crystal	space group	theory	result
AuGa4Sr	Cmcm	r²SCAN	number of 5d electrons per gold atom in filled states 9.5; centroid of the occupied Au 5d PDOS (EF = 0) -5.65 eV; number of 4s electrons per gallium atom in filled states 1.3; centroid of the occupied Ga 4s PDOS (EF = 0) -6.00 eV; number of 4p electrons per gallium atom in filled states 2.2; centroid of the occupied Ga 4p PDOS (EF = 0) -3.32 eV
MnPd2V	P4/mmm	r²SCAN	number of 3d electrons per vanadium atom in filled states 3.8; centroid of the occupied V 3d PDOS (EF = 0) -1.74 eV; number of 3d electrons per manganese atom in filled states 5.5; centroid of the occupied Mn 3d PDOS (EF = 0) -2.89 eV; number of 4d electrons per palladium atom in filled states 9.3; centroid of the occupied Pd 4d PDOS (EF = 0) -3.51 eV